Computed values

- SiO2 (P6_522, No. 179): DFT-PBEsol wavenumber of the lowest-lying optical phonon at the Brillouin zone centre (negative if imaginary) -54.06 cm^-1, mean high-frequency relative permittivity 2.006, long-wavelength refractive index n∞ averaged over polarisation directions 1.416, birefringence Δn (ne − no) 0.005; vs lab value: SiO2 (phase not stated): electronic permittivity 2.3 (square of refractive index), refractive index 1.54 (powder, filler pigment); SiO2 (quartz, P3121): size of the birefringence 0.009 (amethyst quartz)
- Cu2CoSiTe4 (I-42m, No. 121): PET-OMat-S (machine-learned potential) (remark: not the ground state) wavenumber of the lowest-lying optical phonon at the Brillouin zone centre (negative if imaginary) 52.39 cm^-1
- trigonal Te (P3121), -1% biaxial strain in the (0001) plane: PBE+D3(BJ) wavenumber of the lowest-lying optical phonon at the Brillouin zone centre (negative if imaginary) 79.98 cm^-1
- LaCuOSe (P4/nmm, No. 129), -2.4% equibiaxial strain in (001): DFT-PBEsol wavenumber of the lowest-lying optical phonon at the Brillouin zone centre (negative if imaginary) 70.69 cm^-1, mean high-frequency relative permittivity 8.364, long-wavelength refractive index n∞ averaged over polarisation directions 2.892
- HfSTe, atomically thin sheet, +0.75% in-plane biaxial strain: DFT-PBE wavenumber of the lowest-lying optical phonon at the Brillouin zone centre (negative if imaginary) 76.32 cm^-1
- LaYGa2O6 (P4/mmm, No. 123): SevenNet-0 (machine-learned potential) wavenumber of the lowest-lying optical phonon at the Brillouin zone centre (negative if imaginary) -165.6 cm^-1
- ScF3 (Pm-3m, No. 221): DFT (LDA) (remark: doubtful) wavenumber of the lowest-lying optical phonon at the Brillouin zone centre (negative if imaginary) 144.5 cm^-1
- InGaAlSb3 (P3m1, No. 156): DFT-PBEsol wavenumber of the lowest-lying optical phonon at the Brillouin zone centre (negative if imaginary) 34.24 cm^-1
- MgZn3O4 (Amm2, No. 38), uniaxial ε_[010] = -3%, ε⊥ = 0: DFT-PBE wavenumber of the lowest-lying optical phonon at the Brillouin zone centre (negative if imaginary) 48.74 cm^-1, mean high-frequency relative permittivity 4.141, long-wavelength refractive index n∞ averaged over polarisation directions 2.035
- MnFe2Co (P-6m2, No. 187): PET-OMat-S (machine-learned potential) wavenumber of the lowest-lying optical phonon at the Brillouin zone centre (negative if imaginary) 139.3 cm^-1
- Cd3ZnS3Se (R3m, No. 160), +0.8% equibiaxial strain in (10-10): DFT-PBEsol wavenumber of the lowest-lying optical phonon at the Brillouin zone centre (negative if imaginary) 50.00 cm^-1
- LiAlS2 (P3m1, No. 156): DFT-PBEsol wavenumber of the lowest-lying optical phonon at the Brillouin zone centre (negative if imaginary) 78.80 cm^-1
- Sc2GeSiO7 (Cm, No. 8): DFT-PBEsol wavenumber of the lowest-lying optical phonon at the Brillouin zone centre (negative if imaginary) 110.7 cm^-1, mean high-frequency relative permittivity 3.725, long-wavelength refractive index n∞ averaged over polarisation directions 1.930
- MgAl (R-3m, No. 166), [1-100] axis strained uniaxially by -3%: DFT-PBEsol wavenumber of the lowest-lying optical phonon at the Brillouin zone centre (negative if imaginary) 150.7 cm^-1
- WMoRu6 (P-6m2): MACE-MPA-0 (machine-learned potential) wavenumber of the lowest-lying optical phonon at the Brillouin zone centre (negative if imaginary) 99.12 cm^-1
- InSb, +1.5% equibiaxial strain in (001): PET-OMat-S (machine-learned potential) wavenumber of the lowest-lying optical phonon at the Brillouin zone centre (negative if imaginary) 156.4 cm^-1